Calculated properties

Q: What does ωB97M-V//ωB97X-D3(BJ) give for gaseous RhCl (name: rhodium monochloride) (remark: spin-contaminated)?
A: The Rh 5s contribution to the orbital occupied by the extra electron at the optimized anion geometry is 60 %, the Rh 4d contribution to the orbital occupied by the extra electron at the optimized anion geometry is 38 % and the RMS radius of the excess-electron orbital in the relaxed anion is 1.9 Å.